First-principles data

| crystal | case | method | remark | result |
|---|---|---|---|---|
| amorphous Ga-Zn oxide (Ga:Zn = 1:5) | Zn atom (bonded to 4 O; 3.95 Å from the defect) at an O vacancy (charge +2; the missing O was bonded to 1 Ga and 2 Zn; nearest metals Zn at 2.2 Å, Zn at 2.3 Å, Ga at 2.7 Å, Ga at 3.1 Å and Zn at 3.3 Å) | LAK on r2SCAN geometries | such values missed their lab check; a learned potential made the glass; includes a lasting rearrangement of the glass | quadrupole coupling C_Q of ⁶⁷Zn -26.4 MHz |
| amorphous oxide of In and Zn in the atomic ratio 1:5 | Zn atom (bonded to 4 O; to 5 O without the defect; 2.44 Å from the defect) at interstitial H (charge +1; as a hydroxyl; nearest metals Zn at 2.4 Å, Zn at 2.5 Å, Zn at 2.5 Å, Zn at 2.6 Å and Zn at 2.6 Å) | r²SCAN | such values missed their lab check; a learned potential made the glass; includes a lasting rearrangement of the glass | quadrupole coupling C_Q of ⁶⁷Zn 20.0 MHz; field-gradient asymmetry η 0.20 |